Computed values

r²SCAN gives NdAgTe2 [P21212] a Debye velocity vD of 1.88 km/s, a maximum speed of sound in any direction of 3.36 km/s, a minimum acoustic velocity v_min over all propagation directions of 1.41 km/s, a polycrystalline acoustic impedance of 21.1 MRayl and a minimum lattice thermal conductivity at 300 K (Cahill model) of 0.35 W/m-K.
r²SCAN gives SrZn2P2 [P-3m1] a Debye velocity vD of 3.54 km/s, a maximum speed of sound in any direction of 5.74 km/s, a minimum acoustic velocity v_min over all propagation directions of 2.79 km/s, a polycrystalline acoustic impedance of 24.6 MRayl and a minimum lattice thermal conductivity at 300 K (Cahill model) of 0.80 W/m-K.